Simulation summary

When Ti3VGa2 [P-3m1] is calculated with r²SCAN, the ε2 at 3 eV excluding the intraband (Drude) term is 19 and the ε2 at 5 eV excluding the intraband (Drude) term is 7.3.